Cd3HgTe4 (Pm) was studied in optB88-vdW, where its V/N equals 37.0 A^3/atom.
tetragonal ordered MgSn0.5Si0.5N2 (I-4) was studied in SevenNet-0 (machine-learned potential), where its V/N equals 12.6 A^3/atom.